Calculated properties

Calculations on the homogeneous gas-phase protolytic reaction between GeCl₃OH and H₂O producing GeCl₂(OH)₂ and HCl with ωB97X-D3(BJ) yield a molar activation entropy from infinitely separated reactants along the singlet reaction path at 1 bar and 298 K of -166.2 J/(mol K) and a ZPE contribution to ΔH‡ relative to the separated reactants on the singlet surface of 6.0 kJ/mol. Calculations on substitutionally Mo-doped MgZnO₂ (Pmc21, 12.5% of Mg sites, 2.6×10²¹ cm⁻³) (ordered alloy, periodic array of neutral dopants, at the undoped r2SCAN lattice, site symmetry 1, no spin-orbit coupling) with HSE06 on r2SCAN geometries (remark: not checked against measurements; the host is distorted throughout the cell; another form is close in energy, and other methods may prefer it) yield a mean energy of the minority-spin Mo d level in the conduction band above the valence band edge of 6.00 eV, a bottom of the minority-spin Mo d level in the conduction band above the valence band edge of 5.09 eV, an upper edge of the minority-spin Mo d resonance in the conduction band relative to the VBM of 7.81 eV, a minority-spin Mo d-level occupancy in the CB of 0.0 % and a Mo-projected weight of the minority-spin Mo d level within the conduction band of 61 %. With RPBE, we obtain for a nickel adatom on silver (110) (remark: the same calculation in r2SCAN+rVV10 missed its lab check on metal adatoms; the adatom is metastable, as it's lower once it enters or rearranges the surface) an energy of adsorption from the free atom (negative for stable adsorption) of -2.676 eV. Calculations on a shorted MIM structure with TiN(001) plates and a (001)-oriented P4mm KNbO₃ insulator (16 cation planes thick, ending in NbO2 below and KO above, rock-salt TiN strained to fit the film, started as one domain, polarized toward the top interface, polarity named as it started, at the interface that the polarization points toward) with r2SCAN+rVV10 (remark: not checked against measurements; the electrode is strained by up to 6.0%; the film split into two opposed domains, so its polarization and field are only means) yield a N_contacts/A for O(film)–Ti(electrode) of 6.3 per nm², a minimum distance between O in the film and Ti in the electrode of 1.76 Å, an interatomic distance averaged over O(film)···Ti(electrode) contacts of 1.76 Å, a N_contacts/A for K(film)–Ti(electrode) of 31.7 per nm², a minimum distance between K in the film and Ti in the electrode of 3.04 Å and an interatomic distance averaged over K(film)···Ti(electrode) contacts of 3.44 Å. With optB88-vdW//rev-vdW-DF2, we obtain for SiHCl₃* → SiCl₃* + H* on CoSi₂(111), Si-terminated, 3.4 acac nm⁻² precoverage (1.49 nm² cell, acac: acetylacetonate) (remark: the same calculation in rev-vdW-DF2 missed its lab check on clean surfaces' barriers; the layer has a lower arrangement that the search missed; counts from the reactant's rearranged layer; the barrier may be too low, as DFT didn't follow the whole path; a lower path may have been missed) an ETS relative to the gas-phase reactant of 1.65 eV. Calculations on interstitial W (Wᵢ) in Al₇BN₈ in Cm, monoclinic (an ordered alloy, with the pure elements as reservoirs) with r2SCAN with HSE06 band edges (remark: a lower state may be missing; not checked against measurements) yield a ΔHf (EF = E_VBM + Eg/2) of 4.85 eV and a stable charge state q at midgap EF of 0.00 e. With transition-state theory on HSE06-D3(BJ)//r2SCAN+rVV10 with a CCSD(T) cluster correction, we obtain for the etch step (*Ge)2(*GeH)Ge• + CH3Cl(g) → (*Ge)2(*GeH)GeCl + CH3(g) (the dangling bond taking Cl from CH3Cl) on H-terminated Ge(100)-(2×1) (one H per dimer atom) (1.28 nm² cell) (remark: this method missed its lab check on barriers; semilocal DFT tends to lower or remove radicals' barriers) a log10(r/s⁻¹) for barrier crossing per vacant site from the gas at 1 Torr and 25 °C of -5.0, a log10(r/s⁻¹) for barrier crossing per vacant site from the gas at 1 Torr and 250 °C of -1.3, a log10(r/s⁻¹) for barrier crossing per vacant site from the gas at 1 Torr and 600 °C of 1.0, a log10 of the rate constant in s⁻¹ for passage from the adsorbed state through the TS at 25 °C of 0.5, a log10 of the rate constant in s⁻¹ for passage from the adsorbed state through the TS at 250 °C of 5.7 and a log10 of the rate constant in s⁻¹ for passage from the adsorbed state through the TS at 600 °C of 8.6. Calculations on the reaction HfCp(NH)Cl2* → HfCp(NH)Cl* + Cl* on Hf/N-terminated HfN(100) with harmonic transition-state theory on r2SCAN+rVV10//rev-vdW-DF2 (remark: the same calculation in rev-vdW-DF2 missed its lab check on barriers) yield a log10 of the forward rate constant in s⁻¹ at 200 °C of 11.4, a log10 of the forward rate constant in s⁻¹ at 300 °C of 11.6, a log10 of the forward rate constant in s⁻¹ at 400 °C of 11.7 and a log10 kb (s⁻¹ per site, unit coverages) at 300 °C of 8.8. Calculations on an O atom (bonded to 3 In at 2.05 to 2.17 Å) in amorphous In-Zn oxide (In:Zn = 2:1) (defect-free, quenched sample 4) with LAK on r2SCAN geometries (remark: such values missed their lab check; a learned potential made the glass) yield a ¹⁷O C_Q of 4.77 MHz. Calculations on V_O–H complex with a single H in low-density a-InGaZnO₄ (density 4.75 g/cm³) (mean over 3 sites with 1 In + 1 Ga + 1 Zn around the site) with HSE06 (remark: a learned potential made the glass; not checked against measurements) yield a ΔE per H for filling the vacancy from H₂(g), q = 0 (empty) → +1 (filled), EF = E_CBM (negative = favorable) of 0.22 eV and a ΔE per H for filling the vacancy from H₂(g), q = +2 (empty) → +1 (filled), EF = E_CBM (negative = favorable) of -0.99 eV. Calculations on Fe hopping between interstitial positions in tungsten carbide (WC) in P6̄m2, hexagonal with PBEsol on r2SCAN geometries (remark: not checked against measurements) yield an activation energy for migration within the (001) plane of 2.70 eV, an upper limit on the migration energy for diffusion in all three dimensions of 4.91 eV and a transition-state solution energy of Fe, highest saddle, vs. elemental bulk Fe of 8.64 eV. Calculations on Hf on Ge's site next to a vacancy of Ge in alpha-quartz GeO2 in P3121 (charge -1, spin 1/2, about C1 symmetry, nucleus: O with 1 Ge at 1.70 Å and 1 Hf at 2.10 Å, part of the defect, 2.51 Å from the atom with the most spin) with DD-PBE0 on HSE06 geometries yield an isotropic hyperfine interaction with the oxygen-17 nucleus of -8.66 MHz, an anisotropic part b of the ¹⁷O hyperfine interaction (A∥ = a_iso + 2b) of -3.83 MHz, a ¹⁷O quadrupolar coupling constant CQ of -6.96 MHz and an atomic spin population (Voronoi partitioning) of 0.021 electrons.